Simulation summary

Within r²SCAN+rVV10, hercynite (FeAl$_2$O$_4$) is found to have a bulk modulus of 211 GPa. As measured, it has a bulk modulus of 211 GPa.

Within PBE+D3, type-I clathrate Ba$_4$Au$_3$Ge$_{20}$ is found to have a formation energy of -0.35 eV per atom.